{"compound": "Cl_O in amorphous In-Ga-Zn-O (In:Ga:Zn = 3:1:1)", "system": "O site with Ga–O = 1.83 Å and In–O = 2.07, 2.20 Å before defect formation, EF = E_CBM, chemical potentials from ½Cl₂ and ½O₂", "method": "r2SCAN", "remark": "a learned potential made the glass; not checked against measurements; one site in one model; includes a lasting rearrangement of the glass", "E_form, charge state +1 [eV]": 0.60}
{"compound": "non-crystalline HfSiO₄", "system": "reaction Si-O + HBr → Si-Br + H-O of one molecule with one Si-O bond, at a typical Si–O–Si linkage of 131°, breaking bond 1.6 Å, target Si bonded to 4 O, leaving O to 2 Si", "method": "PBE0-D3(BJ) on r2SCAN+rVV10 geometries", "remark": "a learned potential made the glass; the molecule splits at another bond first; the attacked bond doesn't fully break", "calculated zone-center band gap of the reacted supercell [eV]": 5.99}
{"compound": "reaction Rh(acac)(CO)2* → Rh(acac)(CO)* + CO* on Rh(211) precovered with 7.3 CO per nm²", "system": "1.78 nm² cell, acac: acetylacetonate", "method": "rev-vdW-DF2", "remark": "this method missed its lab check on clean surfaces' barriers", "energy barrier for the surface reaction from the adsorbed initial state [eV]": 0.17, "ETS relative to the gas-phase reactant [eV]": -2.18}
{"compound": "the reaction CH3C(CH2)N* → CH3C(CH)N* + H* on Al/Cu-terminated θ-CuAl2(101)", "method": "optB88-vdW//rev-vdW-DF2", "remark": "the same calculation in rev-vdW-DF2 missed its lab check; the surface itself rearranges", "energy barrier for the surface reaction from the adsorbed initial state [eV]": 1.04}
{"compound": "intermetallic PtAl₂", "space_group": "No. 225", "system": "Sn substitutional on Al, rich limits from the elemental reference phases or the onset of spontaneous vacancy formation, neglecting secondary compound phases", "method": "PBEsol on r2SCAN geometries", "remark": "not checked against measurements", "heat of solution of bulk tin at the Pt-rich limit [eV]": -0.59, "heat of solution of bulk tin at the Al-rich limit [eV]": 0.71}
{"compound": "the aqueous equilibrium [Hf(OH)2(H2O)6]²⁺ + C9H7NO ⇌ [Hf(C9H6NO)(OH)(H2O)5]²⁺ + 2 H2O", "system": "ligand, in any protonation state: 8-hydroxyquinolinate", "method": "PBE0-D3(BJ)/SMD//B3LYP-D4 with 12 explicit outer waters", "remark": "not checked against measurements, and ωB97M-V/SMD's mean absolute error on binding constants is 2.5 log units", "log K at 25 °C": 11.0}
{"compound": "the aqueous cleavage of the Hf-O bond of HfF3-OSi(OH)3 (a cluster model of a silicate of Hf) by HF with H3O⁺", "system": "3 further explicit waters, etchant at 1 mol/L, its parts already together, a path on which the metal first binds the new group", "method": "ωB97M-V/SMD//B3LYP-D4", "remark": "this method missed its lab check; B3LYP-D4 and ωB97M-V disagree, so the saddle may be misplaced; the metal has fewer neighbors than in many solids, so may react far more easily than its film; the metal may hold too few waters; ωB97M-V's barriers on metals are below measured ones; forms with a further bridge, which can be much lower, were left out", "free energy of activation ΔG_act (25 °C, max. rise from reactants or any prior minimum) [kJ mol⁻¹]": 26.1, "log10(k_Eyring/s⁻¹) per bond at 25 °C with 1 mol/L pre-associated etchant": 8.2}
{"compound": "rock-salt PbSe", "space_group": "No. 225", "system": "Ar interstitial, Δμi = 0 for all elements, relative to the elemental phases", "method": "r2SCAN+rVV10 with HSE06 band edges", "remark": "a lower state may be missing; not checked against measurements", "formation energy with the Fermi level at midgap [eV]": 3.00, "thermodynamically stable charge state at EF = E_VBM + Eg/2 [e]": 0.00}
{"compound": "uncovered InAs(110) surface", "system": "reaction AlMe3 → AlMe2* + Me* (dissociative adsorption), 1.57 nm² supercell", "method": "RPBE//r2SCAN+rVV10", "remark": "r2SCAN+rVV10 missed its lab check on barriers", "activation energy with respect to the adsorbed reactant [eV]": 0.35, "ETS relative to separated reactants [eV]": 0.27, "backward reaction barrier [eV]": 0.13}
{"compound": "Mo3Si", "space_group": "Pm-3n", "system": "P trapped at a vacancy of Si, P next to 12 Mo", "method": "r2SCAN", "remark": "not checked against measurements", "interstitial P–vacancy binding energy without zero-point correction (positive = attractive) [eV]": 8.55, "Eb of interstitial P to the vacancy (with ZPE, Eb > 0 for attraction) [eV]": 8.58}
{"compound": "amorphous In-Zn mixed oxide with a molar In-to-Zn ratio of 1:3", "system": "Zn atom (neighbours O at 1.97, 2.00 and 2.09 Å; H at 1.67 Å; nearest metal Zn at 2.88 Å; 1.67 Å from the defect) at an O vacancy with one H 2.2 Å away (charge -1; as H on metal; the missing O was bonded to 1 In and 3 Zn; the metals nearest to the vacant site are Zn at 1.6 Å, In at 1.9 Å, Zn at 2.1 Å, Zn at 2.2 Å and Zn at 3.2 Å)", "method": "r2SCAN", "remark": "not checked against measurements; a learned potential made the glass; the structure isn't a minimum in HSE06; it may ionize in a larger cell; metals trap two of the electrons, and in HSE06 such forms are almost never as stable as charge +1; without the cell's charged background, about 0.2 eV higher per unit of positive charge; with the core hole its sign may differ", "ΔEB(Zn 1s, initial state) with respect to the pristine-film Zn average [eV]": 0.69, "Zn 1s BE shift (initial state only, same atom, defective minus pristine) [eV]": 0.39}
{"compound": "ZnO, layered hexagonal, buckling suppressed by constraint, Mn dopant on 4.17% of cation sites", "system": "fully relaxed, single Zn₄₆Mn₂O₄₈ SQS", "method": "r2SCAN+rVV10", "mean net Bader charge of Zn [e]": 1.31, "mean net Bader charge of Mn [e]": 1.47, "mean net Bader charge of O [e]": -1.32}
{"compound": "Si₂CN₄", "space_group": "No. 41", "system": "Pd substitutional on C, Δμi = 0 for all elements, relative to the elemental phases", "method": "r2SCAN with HSE06 band edges", "remark": "not converged with the cell's size; not checked against measurements", "formation energy with the Fermi level at midgap [eV]": 6.11, "thermodynamically stable charge state at EF = E_VBM + Eg/2 [e]": -1}
{"compound": "Al₂O₃/Al₀.₂₅Ga₀.₇₅N(0001) stack", "system": "Al atom (bonded to 4 N at 1.89 to 1.92 Å; 3.7 Å from the defect's centre; 4.1 Å into the Al0.25Ga0.75N from the interface at the N face (000-1) of Al0.25Ga0.75N) at interstitial H (charge +1; 5.4 Å into the Al0.25Ga0.75N from the interface at the N face (000-1) of Al0.25Ga0.75N) in a stack", "method": "PBEsol ΔSCF on HSE06 geometries", "remark": "atoms' shifts narrowly missed their lab check; one small model of the interface; the glass has partly ordered; the frozen core made Al's shifts 12% off in test molecules", "shift in the aluminum 2p core-electron binding energy from its mean inside the pristine Al₀.₂₅Ga₀.₇₅N [eV]": 0.42, "Al 2p initial-state shift with respect to the average binding energy in the interior of the Al₀.₂₅Ga₀.₇₅N without the defect [eV]": 0.39, "total Al 2p BE shift minus its initial-state part (ref. mean line inside defect-free Al₀.₂₅Ga₀.₇₅N) [eV]": 0.03}
{"compound": "2H-MoTe₂", "system": "Ni substitutional on Mo", "method": "HSE06", "remark": "this charge state isn't settled", "shortest Ni–Te bond length, q = +1 [Å]": 2.57, "distance of the Ni atom from the lattice site, charge +1 [Å]": 0.04, "shortest Ni–Te bond length, q = 0 [Å]": 2.58, "distance of the Ni atom from the lattice site, charge 0 [Å]": 0.02, "shortest Ni–Te bond length, q = -1 [Å]": 2.57, "distance of the Ni atom from the lattice site, charge -1 [Å]": 0.05}
{"compound": "gas-phase conversion of Pt(CH₃O)₂F₄ to Pt(CH₃O)₃F₃ via protonolysis by CH₃OH with release of HF", "method": "ωB97X-D3(BJ)", "Pt-O bond length in the first product (bond formed by the reaction) [Å]": 1.94, "Mayer bond order of the first product's new platinum–oxygen bond": 0.80, "Hirshfeld charge q(Pt) in the first product [e]": 0.80, "r_H–F (new bond in product 2) [Å]": 0.93, "Mayer bond order (MBO) of the newly formed H–F bond in the second product": 0.97}
{"compound": "InGaZnO₄ (indium gallium zinc oxide)", "space_group": "No. 10", "system": "complex of the Ga vacancy and a Sn substitutional on Ga, ordered cation arrangement, net magnetization 1 μB (q = -1), 0 μB (q = -2)", "method": "r2SCAN", "remark": "one charge is never the lowest (negative U); this method missed its lab check", "ε(1-/2-) − Ev [eV]": 0.72, "Ec − ε(1-/2-) [eV]": 1.07}
{"compound": "C dangling bond (backed by three Si, a C adatom over a second-layer C) with P in place of the C near the interface of SiO2 on the polar faces of 4H-SiC", "system": "0.4 Å inside the amorphous SiO₂ layer from interface 1, which it forms with the Si face ((0001)) of 4H-SiC", "method": "HISS", "remark": "one site in one model; one charge is only metastable; the same calculation in HSE06 missed its lab check", "Fermi level above the 4H-SiC VBM at which charge states 0 and -1 have equal formation energy [eV]": 4.05, "Fermi level above the 4H-SiC VBM at which charge states -1 and -2 have equal formation energy [eV]": 4.25}
{"compound": "intermetallic OsAl", "space_group": "No. 221", "system": "free-standing (111) slab, 0.78 nm thick,, 9 atomic layers thick, Al-terminated top and bottom, current in the [12̄1] direction at 300 K", "method": "RPBE on rescaled r2SCAN geometries", "remark": "not checked against measurements", "Sharvin conductance per width GSh/W at a Fermi-level offset of -0.2 eV [G₀/nm]": 8.44, "Sharvin conductance per width GSh/W at a Fermi-level offset of -0.1 eV [G₀/nm]": 6.87, "Sharvin conductance per width GSh/W at a Fermi-level offset of +0.1 eV [G₀/nm]": 7.75, "Sharvin conductance per width GSh/W at a Fermi-level offset of +0.2 eV [G₀/nm]": 7.26}
{"compound": "alpha-quartz SiO₂", "system": "complex of a Li interstitial and a C substitutional on Si, ground-state configuration in each charge state", "method": "DD-r2SCAN", "remark": "not checked against measurements", "ε(1+/0) − Ev [eV]": 7.34, "dε(+1/0)/dP, referenced to the VBM [meV/GPa]": 184, "pressure coefficient of the depth of the (+1/0) charge transition level below the conduction band edge [meV/GPa]": -55}
{"compound": "uncovered (111) face of In₂O₃ in its bixbyite form", "system": "surface In atom (bonded to 5 O, and to Cl of the adsorbate; 1.0 Å below the adsorbate-free surface's top heavy atom; one of 2 alike) beside reacted TaCl5 (split into Cl4Ta (on In and O) and Cl (on In)), 0.56 nm⁻² coverage", "method": "r2SCAN ΔSCF on r2SCAN+rVV10 geometries", "remark": "its lab check passed, but had no case like this; its calibration, in a metal, may not carry over; other products may be lower", "binding energy Eb of the indium 3d5/2 level with respect to the vacuum level of the surface without adsorbates (calibrated to one measured line) [eV]": 449.47}
{"compound": "amorphous oxide with a metal composition of In:Ga:Zn = 2:3:1", "system": "O atom (neighbours Ga at 1.87 Å (which has 4 O), Ga at 1.87 Å (4 O), Ga at 1.92 Å (4 O)), no defects, quench #8, broadening = 1 eV, energy calibrated to expt. ZnO peak", "method": "r2SCAN with half a core hole", "remark": "not checked against measurements; a learned potential made the glass", "O K-edge absorption cross section at the 1st of 3 peaks [Mb]": 1.45, "peak absorption cross section at the oxygen K edge (2nd peak out of 3) [Mb]": 0.86, "O K-edge NEXAFS cross section at the 3rd of 3 maxima [Mb]": 0.62}
{"compound": "amorphous oxide with a metal composition of In:Ga:Zn = 1:3:2", "system": "O atom (bonded to 1 In and 2 Ga; 3.77 Å from the defect) at an O vacancy holding one H (charge -1; as H on metal; the missing O was bonded to 2 Ga and 1 Zn; nearest metals Ga at 1.5 Å, Ga at 1.6 Å, Zn at 2.0 Å, Ga at 3.5 Å and Zn at 3.5 Å)", "method": "HSE06 on r2SCAN geometries", "remark": "such values missed their lab check; a learned potential made the glass; metals trap two of the electrons, and in HSE06 such forms are almost never as stable as charge +1", "¹⁷O QCC (C_Q) [MHz]": 5.23}
{"compound": "amorphous oxide with a metal composition of In:Ga:Zn = 10:1:1", "system": "In atom (bonded to 5 O; 3.65 Å from the defect) at interstitial H (charge -1; as H on metal; nearest metals In at 1.8 Å, Zn at 2.2 Å, In at 2.8 Å, In at 3.2 Å and In at 3.2 Å)", "method": "r2SCAN", "remark": "such values missed their lab check, which had only other elements; a learned potential made the glass; usually not the lowest form at this charge; includes a lasting rearrangement of the glass", "quadrupole coupling constant C_Q of ¹¹⁵In [MHz]": 324, "electric-field-gradient (EFG) asymmetry η": 0.69}
{"compound": "a 5-atom Al cluster on bare C54-TiSi2(001)", "system": "unreacted with the surface", "method": "PBEsol", "remark": "the same calculation in r2SCAN+rVV10 missed its lab check; the thin slab distorts; the surface is metastable, as it has a lower form", "total energy difference, heaped or upright configuration minus flat-lying configuration [eV]": 1.33}
{"compound": "amorphous oxide with a metal composition of In:Ga:Zn = 3:2:1", "system": "O atom (neighbours Ga at 1.84 Å (which has 4 O), In at 2.11 Å (6 O), In at 2.14 Å (5 O); 2.73 Å from the defect) at an O vacancy (charge 0; the missing O was bonded to 1 In and 2 Ga; nearest metals In at 1.7 Å, Ga at 1.8 Å, Ga at 2.6 Å, Ga at 3.1 Å and In at 3.8 Å)", "method": "LAK ΔSCF on r2SCAN geometries", "remark": "not checked against measurements; a learned potential made the glass", "O 1s BE shift vs. mean O BE of the defect-free film [eV]": 0.02}
{"compound": "Ni₂Si (nickel silicide)", "space_group": "No. 62", "system": "Beᵢ diffusion, lattice constants ordered as b < a < c", "method": "r2SCAN", "remark": "not checked against measurements", "Em along [010] [eV]": 0.61, "Em in the (100) plane [eV]": 0.94, "3D migration barrier [eV]": 0.97, "solution energy at the highest saddle point, relative to bulk Be [eV]": 2.79}
{"compound": "Si", "system": "complex of substitutional Ga and substitutional Au, charge -1, spin 1/2, about Cs symmetry, nucleus: Ga with 3 Si at 2.39 Å and 1 Au at 2.65 Å, part of the defect, 3.89 Å from the atom with the most spin", "method": "r2SCAN on HSE06 geometries", "net spin within the atom's Voronoi cell [electrons]": 0.009}
{"compound": "reaction AlCl3* → AlCl2* + Cl* on Al/Sc-terminated Al3Sc(111) precovered with 2.5 (MeCp) per nm²", "system": "supercell area of 2.03 nm²", "method": "rev-vdW-DF2", "remark": "this method missed its lab check on clean surfaces' barriers; the saddle has no imaginary mode on a rigid slab; the surface itself rearranges; the layer rearranges into a higher form than its reference, and a lower one may exist; may include a further rebuilding of the surface", "ETS relative to the gas-phase reactant [eV]": -1.35}
{"compound": "monoclinic HfO2", "space_group": "P21/c", "system": "In on Hf's site next to Sn on Hf's site, charge 0, spin 1/2, about C1 symmetry, nucleus: O with 3 Hf at 2.03 to 2.16 Å, 2.77 Å from the atom with the most spin", "method": "r2SCAN on HSE06 geometries", "remark": "a lower, rearranged state exists", "e²qQ/h for ¹⁷O [MHz]": -1.37, "net spin within the atom's Voronoi cell [electrons]": 0.069}
{"compound": "unmodified RuAl (110) surface", "system": "ordered monolayer of the carboxylic acid C7H5F9O2 (R-COOH → RCOO* + ½ H2, R = 1H,1H,2H,2H-perfluorohexyl), 2.28 molecules per square nanometre, with 2 in the computational cell", "method": "r2SCAN+rVV10 on rev-vdW-DF2 geometries", "remark": "this kind of calculation missed its lab check; r2SCAN+rVV10's magnetism here may be an artefact; such changes were mostly too negative", "Φ_coated − Φ_uncoated [eV]": -0.11}
{"compound": "[Pd(C₂H₈N₂)₂]²⁺(aq)", "system": "square planar, singlet, ligand bound by 4 amine N; ligand, in any protonation state: ethylenediamine", "method": "B3LYP-D4/C-PCM with 12 explicit outer waters", "mean coordination bond length ⟨Pd–N(amine)⟩ [Å]": 2.062, "no. of H-bonds donated to outer H₂O": 7, "number of H-bonds accepted from outer-shell waters": 0.00}